First-principles data

compound; space group; case; method; remark; result
Mo₂SSe₂Te; P3m1; applied [112̄0]–[0001] shear of +2.25%; GW (G0W0@PBE); doubtful; computed lowest direct bandgap 1.266 eV
Ga₄Al₂P₃Sb₃; P4̄m2; ε_[110] = +2.4%, uniaxial; PW91; -; computed band gap 0.18 eV
MoRh; R3̄m; under biaxial strain of -1% in the (0001) plane; PBE; -; average volume per atom 14.7 Å³/atom
CuAlSiO₄; I2₁2₁2₁; external pressure of 3 GPa; PBEsol; -; computed band gap 1.02 eV
WMo₃N₄; P3̄m1; under biaxial strain of +2% in the (0001) plane; PBEsol; -; "density of electronic states g(E) within roughly 0.2 eV on either side of the Fermi level 0.380 states/eV per atom; elastic strain energy 17.21 meV per atom; mean in-plane stress σ_∥ (positive = tensile) 13.80 GPa"
Sr₂ZrSnO₆; I4/m; -; HSE03; -; computed band gap 5.28 eV
Ga₅AlN₆; P3m1; -; r2SCAN+rVV10; -; E_form -0.87 eV/atom
Au₆GaAlF₁₂; R3̄m; -; PBE; doubtful: it includes the strain energy of another functional's geometry; E_form -1.23 eV/atom
Bi₂Te₃; -; nanosheet; r²SCAN; -; average in-plane Young's modulus of the sheet 55.43 N/m
tetragonal BaTiO3; P4mm; +2.4% biaxial strain in the (100) plane, other dimensions held; rigid-ion Morse (force field); doubtful; "elastic strain energy 15.19 meV per atom; mean in-plane stress σ_∥ (positive = tensile) 7.407 GPa"
CsRbAu₂; Fm3̄m; -; PBEsol; -; "Hill shear modulus 7.85 GPa; modulus of elasticity (Hill average) 20.58 GPa; C11 24.37 GPa; C12 15.07 GPa; C44 11.14 GPa"
SnReS₃Se; P3m1; ε_[0001] = -1.2%, uniaxial; SCAN; -; computed band gap 0.00 eV
ZrTiN2; R-3m; -; r²SCAN; -; "density of electronic states g(E) within roughly 0.2 eV on either side of the Fermi level 0.393 states/eV per atom; energy relative to the P3m1 phase -1.87 meV per atom"
Pb₂ZrSnO₆; Fmm2; -; PBE; -; average volume per atom 14.5 Å³/atom
Cd₄S₃Se; P3m1; -; HSE06@PBE; -; computed band gap 1.55 eV
CdZnTe₂; R3m; -; RPBE; doubtful: it includes the strain energy of another functional's geometry; E_form -0.49 eV/atom